DFT results

crystal & space group & method & G-modulus [GPa] & elastic modulus [GPa] & lateral contraction ratio ν & ρ [g/cm3] & bulk modulus [GPa] & universal elastic anisotropy index & experimental value \\
\hline
orthorhombic tungsten cobalt boride (WCo2B4) & Immm & r2SCAN & 202 & 504 & 0.25 & 10.1 & 333 & 0.03 & - \\
tetragonal CoIr3 intermetallic & P4/mmm & r2SCAN & 195 & 487 & 0.25 & 19.6 & 320 & 0.41 & - \\
rhombohedral iron aluminum fluoride (FeAlF6) & R-3 & r2SCAN+U & 50.4 & 102 & 0.01 & 3.51 & 28.3 & 2.8 & - \\
cubic (NH4)2NaGaF6 & Fm-3m & r2SCAN & 18.1 & 47.9 & 0.32 & 2.66 & 44.7 & 0.03 & - \\
orthorhombic Ta2Co3Rh3 intermetallic & Pmmm & r2SCAN & 112 & 290 & 0.30 & 13.1 & 230 & 1.4 & - \\
rhombohedral Cr2GeN & R-3m & r2SCAN & 74.5 & 189 & 0.27 & 6.63 & 136 & 0.05 & - \\
monoclinic strontium calcium cobalt fluoride (SrCa2CoF8) & P2/m & r2SCAN+U & 31.6 & 84.4 & 0.34 & 3.94 & 83.5 & 2.1 & - \\
orthorhombic NaEuAsS4 & Ama2 & r2SCAN & 17.4 & 44.2 & 0.27 & 3.72 & 32.2 & 0.12 & - \\
orthorhombic Ho2S3 (holmium(III) sulfide) & Pnma & r2SCAN & 47.2 & 120 & 0.27 & 6.69 & 86.3 & 0.28 & Ho2S3 (monoclinic, P21/m): density = 5.92 g/cm³ \\
rhombohedral AgBiS2 (silver bismuth sulfide) & R-3m & r2SCAN & 18.3 & 50.3 & 0.38 & 7.11 & 66.8 & 0.66 & AgBiS2 (matildite, P-3m1): density = 6.9 g/cm³ (specific gravity of mineral) \\
YNbAl4 & F-43m & r2SCAN & 84.8 & 204 & 0.20 & 4.49 & 113 & 0.01 & - \\
orthorhombic Mn2(HPO3)F2 & Pnma & r2SCAN+U & 33.1 & 84.9 & 0.28 & 3.53 & 62.6 & 0.35 & - \\
monoclinic barium palladium silver silicide (Ba2Pd6AgSi) & C2/m & r2SCAN & 27.3 & 73.0 & 0.34 & 7.97 & 72.7 & 0.35 & - \\
orthorhombic barium yttrium chromium oxide (Ba2YCr3O7) & Pmmm & r2SCAN+U & 86.7 & 216 & 0.25 & 5.99 & 139 & 0.32 & - \\
tetragonal BaLaMg2Rh intermetallic & P4/mmm & r2SCAN & 21.7 & 55.2 & 0.27 & 4.66 & 37.7 & 1.7 & - \\
Pt3Ag2Au & P-3m1 & r2SCAN & 54.7 & 150 & 0.37 & 17.1 & 190 & 1.6 & - \\